Relaxed structures from a DFT study of W on Si's site at the C core of the basal 90° Shockley partial in SiC (P63mc)

They can include metastable forms and reference structures, such as a clean host or a free molecule. Learned potentials proposed many of the starting structures, and made any amorphous part.

The defect in the dipole's cell (C448Si447W), relaxed in r2SCAN:
896
Lattice="19.5304 -20.1947 -1.4829 17.7455 20.1947 1.5496 0 0 12.3107" pbc="T T T"
C 7.024 -2.971 -0.076
Si 5.328 -2.26 -0.086
C 19.103 -17.971 -0.025
Si 20.901 -17.348 -0.02
C 20.985 -15.453 0.001
C 15.689 -15.424 -0.01
Si 17.463 -14.802 -0.002
Si 22.777 -14.828 0.01
C 17.5 -12.908 0.017
C 22.816 -12.922 0.031
Si 15.737 -12.276 0.016
Si 21.042 -12.287 0.027
C 10.429 -10.414 0.022
C 15.736 -10.396 0.031
C 21.053 -10.391 0.042
Si 13.963 -9.778 0.03
Si 19.273 -9.76 0.041
C 8.648 -7.949 0.007
C 13.942 -7.899 0.045
Si 10.42 -7.351 0.034
C 31.811 -5.316 0.03
Si 6.94 -4.851 -0.032
Si 28.179 -4.574 0.037
C 33.733 -2.812 -0.001
C 28.168 -2.601 0.002
Si 31.965 -2.149 -0.019
Si 26.39 -12.311 0.051
C 26.4 -10.395 0.055
Si 24.619 -9.747 0.053
C 19.251 -7.864 0.056
C 24.616 -7.83 0.065
C 29.972 -7.824 0.053
Si 15.697 -7.258 0.054
Si 21.022 -7.231 0.064
Si 26.399 -7.176 0.067
C 10.411 -5.5 0.052
C 15.646 -5.375 0.074
C 20.969 -5.339 0.083
C 26.383 -5.256 0.08
Si 12.137 -4.808 0.064
Si 17.393 -4.728 0.081
Si 22.738 -4.693 0.092
C 12.078 -2.924 0.092
C 17.281 -2.835 0.102
C 22.622 -2.799 0.121
Si 10.315 -2.355 0.076
Si 15.486 -2.219 0.105
Si 20.795 -2.187 0.112
Si 26.225 -2.075 0.131
C 10.021 -0.497 0.132
C 15.266 -0.333 0.129
C 20.579 -0.304 0.13
Si 18.773 0.322 0.116
Si 13.44 0.277 0.153
Si 24.048 0.369 0.191
C 25.842 -0.22 0.299
C 29.62 -0.195 1.304
C 2.913 -0.322 1.432
Si 4.748 0.272 1.393
Si 31.41 0.386 1.428
Si 18.245 -17.334 1.516
C 23.657 -15.471 1.548
C 18.329 -15.442 1.535
Si 14.833 -14.776 1.532
Si 20.111 -14.813 1.543
Si 7.769 -7.344 1.541
C 7.779 -5.483 1.53
C 4.431 -2.885 1.47
C 30.997 -2.758 1.533
Si 7.824 -2.449 1.526
Si 2.707 -2.218 1.466
Si 34.666 -2.185 1.531
Si 29.208 -2.05 1.501
C 7.792 -0.616 1.484
C 34.876 -0.292 1.495
Si 36.679 0.332 1.51
C 4.944 2.177 1.456
C 31.586 2.275 1.501
Si 6.769 2.795 1.506
Si 33.36 2.882 1.517
Si 28.167 3.021 1.525
C 6.82 4.693 1.517
C 28.18 4.869 1.541
Si 29.949 5.452 1.54
Si 10.431 10.441 1.545
C 15.799 12.31 1.533
C 21.1 12.283 1.539
Si 17.583 12.931 1.531
Si 22.873 12.887 1.54
Si 12.241 12.976 1.53
C 17.642 14.823 1.512
C 22.911 14.765 1.519
Si 19.433 15.449 1.509
Si 14.097 15.485 1.507
C 19.551 17.346 1.482
Si 17.808 17.994 1.48
C 14.857 -12.893 1.551
C 20.152 -12.914 1.562
C 25.488 -12.938 1.586
Si 13.092 -12.27 1.551
Si 18.383 -12.283 1.56
Si 23.711 -12.292 1.575
C 13.088 -10.404 1.565
C 18.389 -10.394 1.575
C 23.725 -10.387 1.588
Si 11.313 -9.803 1.563
Si 16.614 -9.764 1.574
Si 21.942 -9.754 1.585
Si 27.292 -9.745 1.597
C 11.301 -7.941 1.572
C 16.589 -7.875 1.59
C 21.928 -7.85 1.6
C 27.296 -7.817 1.603
Si 13.052 -7.292 1.584
Si 18.352 -7.243 1.597
Si 23.707 -7.209 1.607
Si 29.079 -7.169 1.591
C 13.015 -5.417 1.603
C 18.296 -5.355 1.616
C 23.666 -5.31 1.625
C 29.092 -5.235 1.578
Si 9.541 -4.885 1.581
Si 14.749 -4.749 1.613
Si 20.054 -4.714 1.625
Si 30.923 -4.659 1.566
Si 25.445 -4.645 1.63
C 9.547 -3.027 1.62
C 14.644 -2.856 1.638
C 19.936 -2.821 1.647
Si 12.853 -2.256 1.644
Si 18.127 -2.201 1.643
C 10.507 2.1 1.63
C 15.941 2.202 1.633
C 21.251 2.229 1.639
C 26.431 2.39 1.637
Si 12.311 2.768 1.631
Si 17.704 2.837 1.628
Si 22.989 2.876 1.641
C 12.241 4.674 1.594
C 17.618 4.726 1.604
C 22.923 4.76 1.608
Si 8.632 5.295 1.563
Si 14.026 5.332 1.596
Si 19.382 5.364 1.603
Si 24.665 5.431 1.595
C 8.639 7.224 1.555
C 13.995 7.241 1.575
C 19.341 7.257 1.582
C 24.644 7.301 1.577
C 29.955 7.321 1.559
Si 12.208 7.869 1.568
Si 17.561 7.879 1.576
Si 22.87 7.894 1.579
Si 28.181 7.923 1.562
C 12.208 9.781 1.551
C 17.551 9.77 1.557
C 22.857 9.766 1.564
Si 15.777 10.408 1.551
Si 21.09 10.396 1.558
Si 26.398 10.382 1.566
C 25.352 -2.746 1.667
Si 23.488 -2.157 1.665
C 12.542 -0.377 1.704
C 17.923 -0.316 1.656
C 23.221 -0.279 1.716
Si 10.626 0.183 1.747
Si 16.108 0.308 1.661
Si 21.421 0.338 1.674
Si 26.624 0.545 1.881
Si 28.832 0.549 2.807
Si 5.294 -2.27 3.02
C 5.471 -0.364 2.987
C 32.235 -0.263 2.981
Si 2.058 0.317 2.982
Si 7.249 0.251 2.96
Si 34.033 0.349 3.028
C 7.639 2.12 3.033
C 2.237 2.21 3
C 29.009 2.395 3.043
Si 4.05 2.823 3.002
Si 30.767 2.944 3.047
C 14.973 14.841 3.05
Si 16.776 15.464 3.047
C 16.891 17.362 3.024
C 19.101 -17.971 3.055
Si 20.898 -17.347 3.061
C 20.983 -15.452 3.08
C 15.69 -15.424 3.067
Si 17.463 -14.802 3.076
Si 22.775 -14.826 3.09
C 17.5 -12.908 3.095
C 22.815 -12.92 3.11
Si 15.737 -12.275 3.093
Si 21.041 -12.286 3.105
Si 26.389 -12.31 3.131
C 10.429 -10.414 3.098
C 15.736 -10.396 3.109
C 21.052 -10.391 3.12
C 26.4 -10.394 3.134
Si 13.963 -9.777 3.106
Si 19.272 -9.76 3.118
Si 24.619 -9.746 3.131
C 8.647 -7.949 3.084
C 13.941 -7.898 3.12
C 19.251 -7.864 3.134
C 24.616 -7.83 3.143
C 29.972 -7.824 3.131
Si 10.417 -7.346 3.106
Si 15.696 -7.257 3.13
Si 21.022 -7.23 3.141
Si 26.399 -7.176 3.145
C 10.404 -5.49 3.121
C 15.643 -5.373 3.149
C 31.811 -5.316 3.107
Si 6.918 -4.878 3.07
Si 12.133 -4.808 3.145
Si 28.179 -4.574 3.115
C 6.968 -3.024 3.052
C 33.733 -2.811 3.076
C 28.169 -2.601 3.08
Si 31.966 -2.149 3.058
C 34.205 2.239 3.054
Si 9.53 2.683 3.139
C 9.522 4.622 3.116
C 14.938 4.709 3.139
C 20.278 4.737 3.146
C 25.547 4.832 3.135
C 30.813 4.817 3.074
Si 5.925 5.345 3.054
Si 11.32 5.295 3.125
Si 16.712 5.352 3.138
Si 22.033 5.381 3.143
Si 27.302 5.467 3.091
C 11.311 7.22 3.106
C 16.673 7.251 3.118
C 21.997 7.267 3.121
C 27.296 7.327 3.099
Si 9.532 7.869 3.095
Si 14.887 7.873 3.111
Si 20.221 7.882 3.117
Si 25.521 7.913 3.112
C 9.538 9.791 3.084
C 14.883 9.772 3.093
C 20.207 9.765 3.099
C 25.512 9.774 3.106
Si 13.106 10.418 3.087
Si 18.438 10.402 3.093
Si 23.739 10.386 3.1
C 13.126 12.33 3.071
C 18.456 12.298 3.074
C 23.741 12.261 3.084
Si 14.919 12.945 3.068
Si 20.232 12.915 3.074
C 20.285 14.803 3.054
Si 22.067 15.415 3.054
C 20.969 -5.339 3.16
C 26.383 -5.256 3.158
Si 17.391 -4.727 3.157
Si 22.738 -4.693 3.169
C 12.067 -2.921 3.181
C 17.274 -2.834 3.177
C 22.622 -2.799 3.198
Si 10.297 -2.385 3.204
Si 15.475 -2.218 3.178
Si 20.795 -2.187 3.189
Si 26.226 -2.075 3.209
C 15.241 -0.333 3.199
C 20.579 -0.304 3.207
Si 13.399 0.275 3.228
Si 18.773 0.323 3.192
C 13.244 2.17 3.176
C 18.609 2.215 3.171
C 23.869 2.26 3.186
Si 15.021 2.816 3.166
Si 20.36 2.851 3.172
Si 25.571 2.97 3.173
Si 24.049 0.369 3.269
C 25.843 -0.22 3.376
C 9.829 -0.553 3.455
C 8.25 -0.554 4.235
C 29.62 -0.194 4.381
Si 7.868 -2.396 4.545
C 2.875 -0.32 4.536
Si 4.672 0.297 4.521
Si 31.41 0.386 4.506
C 4.915 2.189 4.548
C 17.995 19.89 4.534
Si 18.244 -17.333 4.596
C 23.653 -15.467 4.63
C 18.328 -15.441 4.613
Si 14.833 -14.776 4.609
Si 20.11 -14.812 4.622
C 14.857 -12.893 4.629
C 20.152 -12.913 4.64
Si 13.092 -12.271 4.628
Si 18.383 -12.283 4.638
C 13.088 -10.404 4.641
Si 11.313 -9.803 4.638
C 11.3 -7.94 4.644
Si 7.767 -7.357 4.622
C 7.778 -5.505 4.611
Si 30.923 -4.659 4.643
C 4.41 -2.888 4.561
C 30.997 -2.758 4.61
Si 2.69 -2.218 4.556
Si 34.665 -2.186 4.61
Si 29.208 -2.05 4.579
C 34.874 -0.292 4.574
Si 36.676 0.332 4.592
C 31.586 2.275 4.579
Si 6.753 2.793 4.568
Si 33.36 2.882 4.595
Si 28.167 3.021 4.603
C 6.811 4.692 4.595
C 28.18 4.869 4.618
Si 8.625 5.29 4.641
Si 29.949 5.452 4.618
C 8.637 7.222 4.633
C 29.955 7.321 4.636
Si 12.205 7.865 4.644
Si 28.181 7.922 4.639
C 12.207 9.779 4.628
C 17.551 9.77 4.635
C 22.857 9.765 4.641
Si 10.43 10.44 4.622
Si 15.777 10.407 4.629
Si 21.087 10.393 4.635
Si 26.398 10.382 4.643
C 15.798 12.309 4.61
C 21.095 12.277 4.617
Si 17.583 12.93 4.609
Si 22.866 12.878 4.62
Si 12.241 12.976 4.608
C 22.895 14.749 4.603
C 17.64 14.823 4.59
Si 19.431 15.449 4.588
Si 14.097 15.485 4.585
C 19.546 17.347 4.563
Si 17.804 17.994 4.559
C 25.487 -12.939 4.665
Si 23.711 -12.292 4.654
C 18.389 -10.394 4.653
C 23.725 -10.388 4.666
Si 16.614 -9.764 4.651
Si 21.942 -9.754 4.663
Si 27.292 -9.745 4.675
C 16.589 -7.875 4.666
C 21.928 -7.85 4.678
C 27.296 -7.817 4.681
Si 13.053 -7.295 4.659
Si 18.352 -7.242 4.674
Si 23.707 -7.209 4.684
Si 29.079 -7.169 4.668
C 13.017 -5.421 4.679
C 18.296 -5.355 4.692
C 23.666 -5.31 4.703
C 29.092 -5.235 4.656
Si 9.537 -4.912 4.668
Si 14.751 -4.751 4.69
Si 20.054 -4.714 4.701
Si 25.445 -4.645 4.707
C 9.547 -3.079 4.72
C 14.647 -2.858 4.715
C 19.935 -2.821 4.723
C 25.352 -2.746 4.744
Si 12.86 -2.259 4.728
Si 18.126 -2.201 4.716
Si 23.488 -2.157 4.742
C 17.92 -0.316 4.727
Si 16.103 0.308 4.729
Si 21.422 0.338 4.75
C 10.501 2.087 4.708
C 15.941 2.201 4.707
C 21.252 2.229 4.715
C 26.431 2.39 4.714
Si 12.302 2.767 4.704
Si 17.704 2.836 4.704
Si 22.989 2.876 4.718
C 12.237 4.671 4.671
C 17.617 4.725 4.681
C 22.924 4.76 4.685
Si 14.022 5.331 4.672
Si 19.382 5.364 4.68
Si 24.665 5.431 4.672
C 13.993 7.239 4.652
C 19.341 7.257 4.659
C 24.644 7.301 4.654
Si 17.56 7.879 4.654
Si 22.87 7.894 4.656
C 12.556 -0.378 4.796
C 23.222 -0.279 4.793
Si 10.674 0.186 4.905
Si 26.624 0.545 4.959
Si 7.471 0.211 5.863
Si 28.832 0.549 5.885
C 5.596 -0.361 5.994
C 19.099 -17.969 6.136
Si 20.897 -17.344 6.143
C 15.689 -15.424 6.145
Si 6.93 -4.858 6.133
C 7.001 -2.984 6.092
Si 5.32 -2.259 6.078
Si 31.965 -2.149 6.137
C 32.234 -0.262 6.059
Si 2.044 0.321 6.076
Si 34.032 0.349 6.108
C 7.676 2.111 6.074
C 2.231 2.214 6.086
C 34.204 2.239 6.133
C 29.009 2.395 6.12
Si 4.043 2.832 6.089
Si 30.767 2.944 6.125
Si 5.925 5.342 6.133
C 13.126 12.329 6.149
Si 14.919 12.945 6.146
C 14.973 14.841 6.128
C 20.28 14.801 6.134
Si 22.058 15.412 6.136
Si 16.775 15.464 6.126
C 16.89 17.362 6.104
C 20.982 -15.45 6.16
Si 17.463 -14.801 6.154
Si 22.775 -14.825 6.171
C 17.5 -12.908 6.173
C 22.815 -12.92 6.189
Si 15.737 -12.276 6.171
Si 21.041 -12.286 6.184
Si 26.39 -12.311 6.209
C 10.43 -10.416 6.175
C 15.736 -10.396 6.186
C 21.052 -10.391 6.198
C 26.4 -10.395 6.212
Si 13.963 -9.779 6.183
Si 19.272 -9.76 6.196
Si 24.619 -9.747 6.208
C 8.649 -7.957 6.163
C 13.942 -7.901 6.196
C 19.251 -7.864 6.211
C 24.616 -7.83 6.221
C 29.973 -7.823 6.208
Si 10.42 -7.357 6.186
Si 15.697 -7.259 6.206
Si 21.022 -7.231 6.219
Si 26.399 -7.176 6.223
C 10.412 -5.508 6.202
C 15.646 -5.376 6.225
C 20.969 -5.339 6.237
C 26.383 -5.255 6.236
C 31.811 -5.316 6.185
Si 12.139 -4.82 6.223
Si 17.394 -4.728 6.233
Si 22.738 -4.693 6.247
Si 28.179 -4.574 6.192
C 33.732 -2.811 6.155
C 28.169 -2.601 6.157
C 13.249 2.17 6.248
C 18.61 2.215 6.246
Si 9.545 2.691 6.211
Si 15.023 2.817 6.241
Si 20.361 2.851 6.248
C 9.528 4.627 6.193
C 14.939 4.71 6.215
C 20.279 4.737 6.223
C 25.547 4.832 6.212
C 30.813 4.817 6.151
Si 11.322 5.297 6.203
Si 16.713 5.353 6.215
Si 22.033 5.381 6.22
Si 27.302 5.466 6.168
C 11.312 7.221 6.184
C 16.673 7.252 6.195
C 21.997 7.266 6.198
C 27.296 7.327 6.176
Si 9.532 7.868 6.172
Si 14.887 7.873 6.188
Si 20.221 7.882 6.195
Si 25.521 7.912 6.189
C 9.538 9.791 6.162
C 14.883 9.772 6.17
C 20.207 9.765 6.177
C 25.512 9.772 6.183
Si 13.106 10.418 6.164
Si 18.438 10.402 6.171
Si 23.738 10.383 6.178
C 18.454 12.297 6.152
C 23.738 12.254 6.162
Si 20.23 12.914 6.152
C 12.084 -2.935 6.26
C 17.281 -2.835 6.253
C 22.622 -2.799 6.275
Si 10.32 -2.408 6.285
Si 15.485 -2.219 6.254
Si 20.795 -2.187 6.265
Si 26.225 -2.075 6.286
C 15.259 -0.334 6.274
C 20.581 -0.304 6.282
Si 13.428 0.276 6.306
Si 18.776 0.322 6.264
Si 24.048 0.369 6.346
C 23.868 2.26 6.264
Si 25.571 2.97 6.251
C 25.842 -0.22 6.454
C 9.899 -0.574 6.558
C 8.319 -0.56 7.255
C 29.62 -0.195 7.459
C 4.429 -2.88 7.625
Si 7.894 -2.391 7.606
Si 2.706 -2.217 7.627
C 2.926 -0.32 7.596
Si 4.758 0.289 7.563
Si 31.409 0.386 7.584
C 4.937 2.183 7.615
Si 6.777 2.77 7.621
C 19.54 17.345 7.648
Si 17.799 17.994 7.642
C 17.987 19.89 7.622
Si 18.242 -17.332 7.674
C 23.66 -15.474 7.706
C 18.328 -15.44 7.692
Si 14.833 -14.776 7.687
Si 20.109 -14.811 7.7
C 14.858 -12.894 7.706
C 20.151 -12.913 7.718
C 25.491 -12.947 7.742
Si 13.093 -12.272 7.706
Si 18.383 -12.283 7.715
Si 23.713 -12.295 7.732
C 13.089 -10.406 7.72
C 18.389 -10.394 7.731
C 23.726 -10.389 7.743
Si 11.314 -9.807 7.717
Si 16.613 -9.765 7.729
Si 21.942 -9.755 7.741
C 11.304 -7.947 7.724
C 16.589 -7.875 7.744
Si 7.767 -7.355 7.696
Si 13.056 -7.301 7.737
Si 29.079 -7.169 7.746
C 7.78 -5.5 7.68
C 29.092 -5.235 7.733
Si 9.544 -4.922 7.744
Si 30.923 -4.659 7.721
C 30.997 -2.758 7.688
Si 34.664 -2.185 7.69
Si 29.207 -2.05 7.657
C 34.871 -0.291 7.655
Si 36.672 0.333 7.675
C 31.586 2.275 7.656
Si 33.359 2.882 7.673
Si 28.167 3.021 7.681
C 6.821 4.679 7.666
C 12.242 4.674 7.748
C 28.18 4.869 7.696
Si 8.63 5.291 7.716
Si 14.026 5.333 7.749
Si 24.665 5.431 7.75
Si 29.949 5.451 7.695
C 8.638 7.223 7.71
C 13.995 7.241 7.73
C 19.342 7.257 7.737
C 24.644 7.3 7.732
C 29.955 7.32 7.714
Si 12.207 7.867 7.721
Si 17.561 7.879 7.731
Si 22.87 7.892 7.734
Si 28.181 7.921 7.716
C 12.208 9.78 7.705
C 17.551 9.77 7.713
C 22.856 9.763 7.719
Si 10.431 10.441 7.699
Si 15.777 10.408 7.706
Si 21.089 10.394 7.713
Si 26.399 10.377 7.722
C 15.798 12.309 7.688
C 21.098 12.28 7.694
Si 17.582 12.93 7.687
Si 22.87 12.882 7.697
Si 12.241 12.976 7.685
C 17.639 14.822 7.669
C 22.904 14.757 7.678
Si 19.428 15.448 7.669
Si 14.097 15.485 7.663
Si 27.292 -9.745 7.753
C 21.928 -7.851 7.755
C 27.296 -7.817 7.758
Si 18.352 -7.243 7.752
Si 23.707 -7.209 7.762
C 13.024 -5.429 7.755
C 18.297 -5.356 7.77
C 23.666 -5.31 7.78
Si 14.757 -4.754 7.767
Si 20.055 -4.714 7.779
Si 25.445 -4.645 7.785
C 9.563 -3.094 7.795
C 14.664 -2.862 7.791
C 19.938 -2.822 7.8
C 25.351 -2.746 7.822
Si 12.883 -2.265 7.803
Si 18.132 -2.202 7.793
Si 23.488 -2.157 7.82
C 17.933 -0.317 7.802
Si 16.125 0.309 7.801
Si 21.42 0.338 7.828
C 10.52 2.08 7.781
C 15.947 2.202 7.781
C 21.251 2.229 7.793
C 26.431 2.39 7.792
Si 12.313 2.77 7.778
Si 17.708 2.838 7.78
Si 22.989 2.876 7.796
C 17.62 4.727 7.758
C 22.923 4.76 7.763
Si 19.383 5.365 7.757
C 12.604 -0.379 7.869
C 23.22 -0.279 7.871
Si 10.735 0.169 7.987
Si 26.624 0.545 8.037
Si 7.518 0.2 8.918
Si 28.832 0.549 8.963
Si 5.335 -2.26 9.149
C 5.643 -0.367 9.062
C 32.233 -0.262 9.137
Si 2.074 0.319 9.141
C 7.701 2.104 9.147
C 19.103 -17.97 9.21
Si 20.902 -17.346 9.216
C 20.984 -15.452 9.236
C 15.689 -15.424 9.223
Si 17.462 -14.801 9.232
Si 22.777 -14.829 9.245
Si 15.737 -12.276 9.249
C 8.649 -7.954 9.239
Si 6.934 -4.859 9.204
C 7.008 -2.988 9.153
C 33.731 -2.812 9.233
C 28.168 -2.601 9.235
Si 31.964 -2.149 9.215
Si 34.03 0.35 9.186
C 2.243 2.212 9.159
C 34.203 2.24 9.211
C 29.009 2.395 9.198
Si 4.059 2.821 9.161
Si 30.767 2.944 9.202
C 30.813 4.817 9.229
Si 5.932 5.33 9.206
Si 27.302 5.466 9.246
Si 9.534 7.87 9.248
C 9.538 9.791 9.239
C 14.883 9.774 9.247
Si 13.106 10.419 9.241
Si 18.438 10.403 9.249
C 13.126 12.33 9.226
C 18.456 12.298 9.229
C 23.739 12.255 9.239
Si 14.919 12.945 9.224
Si 20.233 12.916 9.229
C 14.972 14.841 9.206
C 20.285 14.804 9.21
Si 22.066 15.418 9.209
Si 16.774 15.464 9.205
C 16.887 17.361 9.184
C 17.5 -12.908 9.251
C 22.816 -12.923 9.265
Si 21.042 -12.287 9.261
Si 26.391 -12.312 9.285
C 10.43 -10.415 9.255
C 15.737 -10.396 9.264
C 21.053 -10.391 9.276
C 26.4 -10.395 9.289
Si 13.963 -9.779 9.263
Si 19.272 -9.76 9.274
Si 24.62 -9.747 9.286
C 13.942 -7.901 9.277
C 19.251 -7.864 9.289
C 24.616 -7.83 9.298
C 29.972 -7.823 9.286
Si 10.423 -7.36 9.263
Si 15.697 -7.26 9.285
Si 21.022 -7.231 9.296
Si 26.399 -7.176 9.3
C 10.419 -5.514 9.279
C 15.648 -5.377 9.304
C 20.969 -5.339 9.315
C 26.383 -5.255 9.313
C 31.811 -5.316 9.263
Si 12.15 -4.828 9.298
Si 17.396 -4.729 9.312
Si 22.738 -4.693 9.325
Si 28.178 -4.574 9.27
C 12.113 -2.952 9.33
C 17.287 -2.837 9.331
Si 10.358 -2.427 9.345
Si 15.496 -2.221 9.331
Si 20.795 -2.188 9.344
C 15.293 -0.334 9.344
Si 18.774 0.322 9.346
C 13.267 2.174 9.32
C 18.608 2.214 9.325
C 23.868 2.259 9.342
Si 9.568 2.7 9.278
Si 15.034 2.822 9.316
Si 20.36 2.85 9.327
Si 25.571 2.97 9.329
C 9.536 4.633 9.266
C 14.945 4.714 9.292
C 20.278 4.737 9.302
C 25.547 4.832 9.29
Si 11.329 5.303 9.278
Si 16.717 5.355 9.292
Si 22.033 5.381 9.298
C 11.314 7.225 9.262
C 16.675 7.253 9.272
C 21.997 7.266 9.277
C 27.297 7.327 9.254
Si 14.889 7.875 9.265
Si 20.221 7.882 9.273
Si 25.521 7.911 9.267
C 20.207 9.765 9.255
C 25.512 9.771 9.261
Si 23.738 10.383 9.256
C 22.622 -2.799 9.354
Si 26.225 -2.075 9.364
C 20.579 -0.304 9.362
Si 13.485 0.28 9.365
Si 24.048 0.369 9.424
C 25.841 -0.22 9.532
C 9.987 -0.601 9.582
C 8.459 -0.609 10.231
C 29.619 -0.195 10.537
Si 4.797 0.274 10.639
Si 18.244 -17.333 10.75
C 4.436 -2.886 10.695
Si 7.915 -2.398 10.655
Si 2.715 -2.216 10.699
Si 29.207 -2.05 10.735
C 2.939 -0.32 10.666
C 34.876 -0.291 10.729
Si 36.68 0.332 10.746
Si 31.408 0.387 10.662
C 4.954 2.175 10.693
C 31.585 2.275 10.734
Si 6.786 2.755 10.686
C 6.83 4.669 10.746
C 17.641 14.823 10.746
Si 19.432 15.45 10.744
Si 14.096 15.485 10.741
C 19.549 17.347 10.72
Si 17.807 17.995 10.716
C 18.003 19.891 10.692
C 23.661 -15.475 10.78
C 18.328 -15.441 10.768
Si 14.833 -14.776 10.765
Si 20.11 -14.813 10.776
C 14.857 -12.893 10.784
C 20.152 -12.913 10.795
C 25.491 -12.945 10.816
Si 13.092 -12.271 10.784
Si 18.383 -12.283 10.793
Si 23.713 -12.295 10.808
C 13.088 -10.405 10.798
C 18.389 -10.394 10.809
C 23.726 -10.389 10.821
Si 11.313 -9.805 10.797
Si 16.614 -9.765 10.807
Si 21.943 -9.755 10.818
Si 27.292 -9.745 10.83
C 11.302 -7.943 10.806
C 16.589 -7.875 10.823
C 21.928 -7.851 10.833
C 27.296 -7.817 10.836
Si 7.768 -7.352 10.772
Si 13.055 -7.298 10.818
Si 18.352 -7.243 10.83
Si 23.707 -7.209 10.84
Si 29.079 -7.169 10.824
C 7.783 -5.498 10.755
C 13.023 -5.426 10.839
C 18.296 -5.356 10.849
C 29.091 -5.235 10.811
Si 9.549 -4.923 10.817
Si 14.758 -4.755 10.847
Si 30.923 -4.659 10.799
C 30.996 -2.758 10.766
Si 34.666 -2.185 10.765
C 10.551 2.103 10.84
Si 12.334 2.785 10.847
Si 33.359 2.882 10.751
Si 28.167 3.021 10.759
C 12.253 4.685 10.824
C 17.619 4.726 10.837
C 22.923 4.76 10.841
C 28.18 4.869 10.774
Si 8.636 5.294 10.789
Si 14.033 5.339 10.826
Si 19.383 5.365 10.836
Si 24.665 5.431 10.828
Si 29.949 5.451 10.773
C 8.639 7.223 10.787
C 13.998 7.245 10.807
C 19.342 7.257 10.815
C 24.644 7.3 10.81
C 29.955 7.32 10.792
Si 12.21 7.871 10.797
Si 17.561 7.88 10.809
Si 22.87 7.893 10.812
Si 28.181 7.922 10.795
C 12.208 9.782 10.782
C 17.551 9.771 10.791
C 22.857 9.764 10.797
Si 10.431 10.441 10.777
Si 15.777 10.408 10.784
Si 21.089 10.395 10.791
Si 26.398 10.378 10.799
C 15.799 12.31 10.766
C 21.099 12.28 10.772
Si 17.583 12.931 10.765
Si 22.871 12.883 10.773
Si 12.241 12.976 10.763
C 22.907 14.757 10.752
C 23.665 -5.31 10.858
Si 20.055 -4.714 10.858
Si 25.445 -4.645 10.863
C 9.576 -3.102 10.851
C 14.669 -2.864 10.87
C 19.937 -2.822 10.88
C 25.351 -2.746 10.9
Si 12.892 -2.264 10.874
Si 18.13 -2.203 10.875
Si 23.487 -2.157 10.898
C 12.679 -0.375 10.908
C 17.928 -0.317 10.887
C 23.22 -0.279 10.949
Si 16.118 0.308 10.89
Si 21.42 0.338 10.907
C 15.944 2.202 10.864
C 21.251 2.229 10.872
C 26.431 2.39 10.87
Si 17.706 2.837 10.861
Si 22.989 2.876 10.874
Si 10.862 0.19 10.968
Si 26.623 0.545 11.114
Si 28.831 0.549 12.041
C 5.62 -0.399 12.144
C 32.235 -0.263 12.214
W 7.901 0.205 12.158
Si 2.072 0.317 12.207
C 2.244 2.21 12.232
Si 4.061 2.82 12.233
Si 34.033 0.349 12.262
C 7.746 2.195 12.283
C 34.204 2.239 12.288
C 29.008 2.395 12.276
Si 30.767 2.944 12.28
C 9.55 4.655 12.343
C 30.813 4.817 12.307
Si 5.932 5.333 12.282
Si 27.302 5.467 12.324
C 11.318 7.231 12.339
C 27.296 7.327 12.332
Si 9.535 7.87 12.327
Si 14.888 7.875 12.345
Si 25.521 7.912 12.345
C 9.538 9.791 12.317
C 14.883 9.774 12.326
C 20.208 9.766 12.333
C 25.512 9.773 12.339
Si 13.106 10.419 12.32
Si 18.439 10.403 12.327
Si 23.738 10.385 12.333
C 13.126 12.33 12.304
C 18.457 12.298 12.307
C 23.74 12.257 12.316
Si 14.919 12.945 12.301
Si 20.234 12.916 12.306
C 14.973 14.841 12.283
C 20.287 14.803 12.287
Si 22.069 15.417 12.282
Si 16.776 15.465 12.281
C 16.891 17.362 12.258
C 13.25 2.172 12.408
C 18.608 2.215 12.405
C 23.868 2.26 12.42
Si 9.631 2.746 12.361
Si 15.026 2.818 12.399
Si 20.36 2.851 12.405
Si 25.571 2.97 12.406
C 14.941 4.712 12.372
C 20.278 4.737 12.38
C 25.547 4.832 12.368
Si 11.342 5.314 12.356
Si 16.714 5.354 12.371
Si 22.033 5.381 12.376
C 16.674 7.252 12.351
C 21.997 7.267 12.354
Si 20.221 7.883 12.351
C 18.003 19.89 13.765
